First-principles data

Ta3GeSi5 (space group C2), (001) surface, 13.2 Å film; PBEsol; surface energy per unit area 2.62 J/m^2